Calculated properties

compound, space group, method, result
Ta11Ru, Immm, r²SCAN, average Ta Bader charge 0.13 e; average Ru Bader charge -1.42 e
C₁₂H₁₆CuN₄O₄, No. 14, r2SCAN+rVV10 shifted to the HSE06 gap, "n at 589 nm along the indicatrix axis 29° from the crystallographic c axis 1.60; n (E ∥ b, λ = 589 nm) 1.61; n(589 nm) at 44° from the a axis 1.67"
CuHg₂AlS₄, No. 82, r2SCAN shifted to the HSE06 gap, theoretical optical absorption onset relative to E_g 0.02 eV; absorption threshold for vertical transitions at α = 10 μm⁻¹ 2.67 eV; absorption coefficient at 589 nm from direct transitions 6.8 per μm; theoretical maximum power conversion efficiency of a 0.5 μm thick solar cell from direct absorption 32.5 %
Li₄Al₃Ge₃O₁₂Cl sodalite, -, r²SCAN, B/G 1.82; speed of longitudinal sound waves 5.73 km/s; v_t 3.22 km/s; average sound velocity 3.59 km/s; Debye temperature θ_D 445 K; κ_min 1.2 W/(m·K)
Cu₄ZnFeGe₂S₈, No. 38, r²SCAN, hole effective mass along [010] 1.4 m₀; m_h* (∥ c) 1.4 m₀; m_h* (∥ a) 1.6 m₀
Ba₂AuIn₃Sn₄, No. 115, r²SCAN, "Drude plasma energy ħΩ_p 4.45 eV; RMS Fermi velocity 8.24 ×10⁵ m/s; product of resistivity and mean free path 23.0 ×10⁻¹⁶ Ω m²; ħω_p,min 1.48 eV; largest intraband plasma frequency 5.35 eV; ρ × λ (best axis) 16.4 ×10⁻¹⁶ Ω m²"
Li₂CaNiF₆, No. 146, r2SCAN+U, Li–F nearest-neighbor distance 1.90 angstrom; Ni–F nearest-neighbor distance 2.01 angstrom; Ca–F nearest-neighbor distance 2.21 angstrom
NaCa₂MnCl₈, No. 10, r2SCAN+U+rVV10, average Na Bader charge 0.89 e; average Ca Bader charge 1.60 e; average Mn Bader charge 1.64 e; average Cl Bader charge -0.72 e
Mn₂(TeO₃)Br₂, No. 11, r2SCAN+U+rVV10, average electron effective mass 1.80 m₀
delta-Y₂Si₂O₇, No. 62, r²SCAN, mean Bader atomic volume of yttrium 12.4 Å³; mean Bader atomic volume of silicon 2.8 Å³; mean Bader atomic volume of oxygen 15.7 Å³
K₂Li₂NpO₄, No. 12, r2SCAN+U, volume per atom 14 Å^3/atom
Ca₂MgIr₃Si₄, No. 115, r²SCAN, DOS at the Fermi level 0.51 per eV per atom